First-principles data

Formula	Space group	Case	Theory	Density of states N(E) averaged over approximately E_F ± 0.2 eV [states/eV per atom]
CuMg3S3Se	Cm	in the Mg3CdS3Se lattice	DFT-PBEsol	0.587
YScCu2Ga2	P-3m1	-	r²SCAN+D3(BJ)-ATM	0.381
LaAu5Zn	I-4m2	-	DFT-HSE06	0.314
marcasite FeTe2	Pnnm	-	DFT (LDA)	0.122